Computed values

crystal & symmetry & case & method & result \\
\hline
Ge3Sb2S3Te3 & Cm & (100) plane strained biaxially by -0.75% & GGA-PBEsol & elastic strain energy 0.875 meV per atom; mean in-plane stress σ∥ (positive = tensile) -0.621 GPa \\
As2Sb2SeTe5 & - & sheet & GGA-PBEsol & calculated electronic band gap 0.31 eV \\